According to r²SCAN+rVV10, CuInS$_{2}$(110) [I$\bar{4}$2d] on Si(110) [Fd$\bar{3}$m] (remark: this method missed its lab check) has a conduction-band edge of CuInS$_{2}$ above that of Si of -0.57 eV.

According to r²SCAN+rVV10, Si(110) [Fd$\bar{3}$m] on ZnS(110) [F$\bar{4}$3m] (remark: this method missed its lab check) has a conduction-band edge of Si above that of ZnS of -0.49 eV.

According to r²SCAN+rVV10 with HSE06 band edges, InAs(110) [F$\bar{4}$3m] on AlSb(110) [F$\bar{4}$3m] (remark: this method missed its lab check) has a conduction-band edge of InAs above that of AlSb of -1.42 eV. In experiments on the interface of AlSb with InAs, the conduction band offset is 1.36 eV (AlSb's edge is the higher, 298 K).

At the r²SCAN+rVV10 with HSE06 band edges level, Fm-3m MgO(100) on P42/mnm TiO2(100) (remark: this method missed its lab check) shows a conduction-band edge of MgO above that of TiO$_{2}$ of 2.77 eV.

At the r²SCAN+rVV10 with dielectric-dependent hybrid r²SCAN band edges level, CdS(110) [F$\bar{4}$3m] on CuAlTe$_{2}$(110) [I$\bar{4}$2d] (remark: this method missed its lab check) shows a conduction-band edge of CdS above that of CuAlTe$_{2}$ of -1.37 eV.

According to HSE06 hybrid DFT, CdSe(110) [F$\bar{4}$3m] on AlSb(110) [F$\bar{4}$3m] (remark: this method missed its lab check) has a conduction-band edge of CdSe above that of AlSb of -1.40 eV.

At the r²SCAN+rVV10 with dielectric-dependent hybrid r²SCAN band edges level, InP(100) [F$\bar{4}$3m] on GaAs(100) [F$\bar{4}$3m], coincidence cell 2 (remark: this method missed its lab check) shows a conduction-band edge of InP above that of GaAs of -0.23 eV. As measured, the interface of InP with GaAs has a conduction band offset of 0.43 eV (in size).

At the HSE06 hybrid DFT level, GaAs(100) [F$\bar{4}$3m] on GaP(100) [F$\bar{4}$3m], coincidence cell 2 (remark: this method missed its lab check) shows a conduction-band edge of GaAs above that of GaP of -0.37 eV.

At the r²SCAN+rVV10 with dielectric-dependent hybrid r²SCAN band edges level, F-43m GaP(110) on I-42d CuGaSe2(110) (remark: this method missed its lab check) shows a conduction-band edge of GaP above that of CuGaSe$_{2}$ of 0.66 eV.

According to r²SCAN+rVV10 with dielectric-dependent hybrid r²SCAN band edges, Fd-3m Si(110) on Fd-3m Ge(110), fit 3 (remark: this method missed its lab check) has a conduction-band edge of Si above that of Ge of -0.38 eV. In the lab, the interface of Si with Ge shows a conduction band offset of 0.16 eV (in size, electron affinity difference from n-n heterojunction barriers, thermal activation energy).

At the r²SCAN+rVV10 with HSE06 band edges level, Pbcm CaNb2O4(100) on Pa-3 PtAs2(100) shows a conduction-band edge of CaNb$_{2}$O$_{4}$ above that of PtAs$_{2}$ of 1.49 eV.

At the HSE06 hybrid DFT level, ZnSe(110) [F$\bar{4}$3m] on AlAs(110) [F$\bar{4}$3m] (remark: this method missed its lab check) shows a conduction-band edge of ZnSe above that of AlAs of -0.25 eV.

At the HSE06 hybrid DFT level, F-43m BeTe(110) on Fd-3m Si(110) (remark: this method missed its lab check) shows a conduction-band edge of BeTe above that of Si of 0.97 eV.

At the r²SCAN+rVV10 with dielectric-dependent hybrid r²SCAN band edges level, AlSb(110) [F$\bar{4}$3m] on ZnTe(110) [F$\bar{4}$3m] (remark: this method missed its lab check) shows a conduction-band edge of AlSb above that of ZnTe of -0.06 eV.

According to r²SCAN+rVV10 with HSE06 band edges, BeTe(110) [F$\bar{4}$3m] on AlAs(110) [F$\bar{4}$3m] (remark: this method missed its lab check) has a conduction-band edge of BeTe above that of AlAs of 0.64 eV.

At the r²SCAN+rVV10 with HSE06 band edges level, CdSe(100) [F$\bar{4}$3m] on InP(100) [F$\bar{4}$3m], coincidence cell 2 (remark: this method missed its lab check) shows a conduction-band edge of CdSe above that of InP of -0.11 eV.

At the HSE06 hybrid DFT level, ZnS(110) [F$\bar{4}$3m] on CuGaSe$_{2}$(110) [I$\bar{4}$2d] (remark: this method missed its lab check) shows a conduction-band edge of ZnS above that of CuGaSe$_{2}$ of 0.72 eV.

At the r²SCAN+rVV10 level, InP(110) [F$\bar{4}$3m] on Ge(110) [Fd$\bar{3}$m] (remark: this method missed its lab check) shows a conduction-band edge of InP above that of Ge of -0.12 eV. In the lab, the interface of Ge with InP shows a conduction band offset of 0.04 eV (Ge's edge is the higher, (110) face, amorphous Ge on InP(110), photoemission).

At the HSE06 hybrid DFT level, CdSe(100) [F$\bar{4}$3m] on CdS(100) [F$\bar{4}$3m], coincidence cell 2 (remark: this method missed its lab check) shows a conduction-band edge of CdSe above that of CdS of -0.14 eV.

According to r²SCAN+rVV10 with dielectric-dependent hybrid r²SCAN band edges, ZnS(110) [F$\bar{4}$3m] on CuGaS$_{2}$(110) [I$\bar{4}$2d] (remark: this method missed its lab check) has a conduction-band edge of ZnS above that of CuGaS$_{2}$ of 0.44 eV.

At the r²SCAN+rVV10 with dielectric-dependent hybrid r²SCAN band edges level, CdS(110) [F$\bar{4}$3m] on GaAs(110) [F$\bar{4}$3m] (remark: this method missed its lab check) shows a conduction-band edge of CdS above that of GaAs of -0.39 eV.

At the HSE06 hybrid DFT level, Ga$_{2}$O$_{3}$(100) [C2/m] on GaAs(110) [F$\bar{4}$3m] (remark: this method missed its lab check) shows a conduction-band edge of Ga$_{2}$O$_{3}$ above that of GaAs of 0.42 eV. When the interface of GaAs with Ga2O3 is measured, the conduction band offset is 0.8 eV (Ga2O3's edge is the higher, film, oxide grown by MBE, internal photoemission).

At the r²SCAN+rVV10 level, AlP(110) [F$\bar{4}$3m] on ZnSe(110) [F$\bar{4}$3m] (remark: this method missed its lab check) shows a conduction-band edge of AlP above that of ZnSe of -0.12 eV.

At the HSE06 hybrid DFT level, ZnS(100) [F$\bar{4}$3m] on GaP(100) [F$\bar{4}$3m], coincidence cell 2 (remark: this method missed its lab check) shows a conduction-band edge of ZnS above that of GaP of 0.51 eV.